Computed values

- triclinic InSbTe3 (space group P-1, triclinic), Pb_{In} center, substituted fraction x = 1/6: r2SCAN (remark: doubtful) density of states within about 0.4 eV of the Fermi level 0.258 states/eV per atom
- Bi2O2Te (space group I4/mmm), P substituting for O, 25% P: rSCAN (remark: doubtful) density of states within about 0.4 eV of the Fermi level 0.380 states/eV per atom
- hexagonal CSi5 (space group P-6m2, hexagonal), As_{Si} center (site 5 of 5), substituted fraction x = 1/30: r2SCAN density of states within about 0.4 eV of the Fermi level 0.152 states/eV per atom
- HfNbCN (space group P3m1), W substituting for Nb, 25% W: PW91 (remark: doubtful) density of states within about 0.4 eV of the Fermi level 0.266 states/eV per atom